1. spinel MgSe₄Tm₂, calculated at 600 K: r2SCAN+rVV10 wavenumber below which modes carry 50% of the heat in a polycrystal with 100 nm grains 40 cm⁻¹, wavenumber below which modes carry 90% of the heat in a polycrystal with 100 nm grains 106 cm⁻¹
2. AgIn5S8 [F-43m], electrons: HSE06 with spin–orbit coupling Seebeck coefficient at 600 K and a carrier concentration of 1e+18 cm⁻³ -328 μV K⁻¹, Seebeck coefficient at 600 K and a carrier concentration of 1e+19 cm⁻³ -149 μV K⁻¹, Seebeck coefficient at 600 K and a carrier concentration of 1e+20 cm⁻³ -45 μV K⁻¹